DFT results

Within DFT-LDA, cubic Ag2AlLi (Fm-3m, cubic) (remark: doubtful) is found to have a N(E) within ~0.4 eV of EF of 0.291 states/eV per atom.
Within GGA-PBE, rhombohedral CNTaZr (R3m, rhombohedral) is found to have a N(E) within ~0.4 eV of EF of 0.304 states/eV per atom.